Simulation summary

HSE06 on r²SCAN geometries predicts that an O atom (bonded to 1 In and 3 Zn; 3.49 Å from the defect) at an O vacancy holding one H (charge -1; as H on metal; the missing O was bonded to 1 Ga and 2 Zn; nearest metals Zn at 1.6 Å, Zn at 1.9 Å, Ga at 2.0 Å, Zn at 2.9 Å and Ga at 3.3 Å) in amorphous mixed oxide of indium, gallium and zinc in the atomic proportions 1:1:2 (remark: such values missed their lab check; a learned potential made the glass; it may ionize in a larger cell; metals trap two of the electrons, and in HSE06 such forms are almost never as stable as charge +1) has a ¹⁷O C_Q of -3.05 MHz.
r²SCAN with semicore states gives an O atom (bonded to 2 In and 1 Ga at 1.85 to 2.17 Å) in InGaZnO4 in the amorphous state (pristine, quenched model 5) (remark: such values missed their lab check; a learned potential made the glass) a ¹⁷O C_Q of 4.97 MHz.
r²SCAN + T-matrix and Boltzmann transport gives Na on Si's site in 3C-SiC (F-43m) (neutral, 3 unpaired electrons, 1e20 defects/cm³) (remark: this method missed its lab check; leaves out scattering by the defect's spin or reorientation; the change in the bonds probably reaches beyond the atoms calculated) a mean defect scattering rate of 2 THz phonons of 0.53 ns⁻¹, a mean defect scattering rate of 3 THz phonons of 3.5 ns⁻¹, a mean defect scattering rate of 4 THz phonons of 22 ns⁻¹, a mean defect scattering rate of 6 THz phonons of 200 ns⁻¹, a mean defect scattering rate of 8 THz phonons of 120 ns⁻¹ and a mean defect scattering rate of 12 THz phonons of 100 ns⁻¹.
r²SCAN+rVV10 predicts that an isolated ZnO(10-10) slab of 6 cation planes built from the P6_3mc wurtzite phase (double-sided adsorption, 5 H2O per side per (2×1) cell of 34 Å²) (remark: not checked against measurements) has a ⟨M–O⟩ bond length of 3-coordinated surface O atoms of 1.92 angstrom, an average Bader charge of 3-fold coordinated surface O of -1.27 e, a ⟨M–O⟩ bond length of 4-coordinated surface O atoms of 1.96 angstrom, an average Bader charge of 4-fold coordinated surface O of -1.27 e, a mean cation–OH bond distance for 1-fold coordinated OH at the surface of 1.93 angstrom and a mean net Bader charge of OH attached to 1 cation at the surface of -0.67 e.
ωB97X-D3(BJ) gives the gas-phase reaction Si(OCH3)3(CH2CH2CH3) + SiH3NHSiH3 → Si(OCH3)2(N(SiH3)2)(CH2CH2CH3) + CH3OH (second reactant: a molecular model of an imide bridge; surface modeled: silicon nitride) a length of the reacting Si–O bond in the first reactant of 1.64 angstrom, a BO_Mayer(Si–O) of the reacting bond in reactant 1 of 1.21, a Hirshfeld partial charge on the Si atom of the first reactant of 0.51 e, a H–N interatomic distance for the bond undergoing reaction in the second reactant of 1.01 angstrom and a Mayer bond order of the second reactant's reacting hydrogen–nitrogen bond of 0.91.
r²SCAN ΔSCF on r²SCAN+rVV10 geometries predicts that a Cl atom (bonded to H, and to Rh of the surface) of intact adsorbed HCl on adsorbate-free Rh (111) facet (surface concentration Γ = 1.01 nm⁻²) (remark: at best metastable, as a reacted form is lower) has a Cl 2p3/2 BE (vs. EF, one-point calibration to experiment) of 200.38 eV.
r²SCAN predicts that the asymmetric 31° grain boundary (-5 -3 4)/(-3 2 1) in θ-CuAl2 has an excess volume per unit area of 0.05 angstrom, a smallest distance between two Al atoms of 2.62 angstrom, a closest Al-Cu approach of 2.34 angstrom and a smallest distance between two Cu atoms of 2.35 angstrom.
r²SCAN+rVV10 predicts that hydroxylated anatase TiO2(001), with 4.7 terminal OH per nm², after adsorbing 6.2 HF per nm² (1.28 nm² cell) (remark: a rebuilt layer, which a real surface needn't reach) has a shift of the vacuum level from the unmodified surface, relative to the potential deep in the slab of -0.49 eV.
r²SCAN + a Boltzmann size-effect model gives tetragonal Ag2 Ge2 Sr1 (I4/mmm, no. 139) ((110) single crystal, in-plane transport perpendicular to [1-11], fully diffuse surface scattering (p = 0)) (remark: not checked against measurements; its bulk resistivity comes from a calculation that missed its lab check) a ρ_film (5 nm, 295 K) of 30.0 μΩ·cm, a ρ_film (10 nm, 295 K) of 22.1 μΩ·cm and a ρ_film (20 nm, 295 K) of 17.8 μΩ·cm.
r²SCAN + a Boltzmann size-effect model gives hexagonal Os2 Sc1 (P63/mmc, no. 194) (single-crystalline, specularity parameter p = 0, average over crystal orientations) (remark: not checked against measurements; its bulk resistivity comes from a calculation that missed its lab check; the mean free path is too short for Boltzmann transport to be reliable) a line resistivity at 295 K (5 nm CD, aspect ratio 1) of 110 μΩ·cm, a line resistivity at 295 K (10 nm CD, aspect ratio 1) of 95.0 μΩ·cm, a line resistivity at 295 K (20 nm CD, aspect ratio 1) of 88.0 μΩ·cm and a line resistivity at 295 K (50 nm CD, aspect ratio 1) of 84.0 μΩ·cm.
RPBE gives a S-on-N substitution in TiN (titanium nitride) (remark: not checked against measurements) a V_rel of 11.7 Å3, a strain derivative of the formation energy under tensile biaxial strain in the (001) plane of -295 meV/% and a ∂E_form/∂ε for [100] uniaxial loading with free lateral relaxation, tensile strain positive of -120 meV/%.
HSE06 on r²SCAN geometries predicts that an In atom (bonded to 5 O at 2.08 to 2.23 Å) (the higher in coupling of 2 such) in amorphous mixed oxide of indium, gallium and zinc in the atomic proportions 3:1:2 (pristine, quenched model 1) (remark: such values missed their lab check, which had only other elements; a learned potential made the glass) has a ¹¹⁵In NQCC (C_Q) of 267 MHz.